According to one-shot HSE06 on r2SCAN+rVV10 orbitals and geometries, a free-standing (100) film of 5 cation layers cut from non-polar orthorhombic (Pbcn) ZrO2 (indexed on a 5.0 × 5.6 × 5.2 Å cell, bare) (remark: not checked against measurements) has a total energy of the corresponding bulk phase relative to the bulk m-phase (P21/c) of 108.6 meV per cation.
According to PBEsol on r2SCAN+rVV10 geometries, a free-standing (100) film of 8 cation layers cut from tetragonal (P42/nmc) HfO2 (indexed on a 3.6 × 3.6 × 5.2 Å cell, with 3 H2O taken up on each face per 37 Å² cell) (remark: not checked against measurements) has a total energy of the corresponding bulk phase relative to the bulk m-phase (P21/c) of 134.8 meV per cation.
According to r2SCAN+rVV10, a free-standing Hf₀.₅Zr₀.₅O₂ slab (parent phase: non-polar orthorhombic Pbcn, orientation: (011), cation layers: 3) (indices based on a 4.9 × 5.7 × 5.2 Å unit cell, layered Hf/Zr ordering, bare surfaces) (remark: not checked against measurements) has a total energy of the corresponding bulk phase relative to the bulk m-phase (P21/c) of 131.9 meV per cation.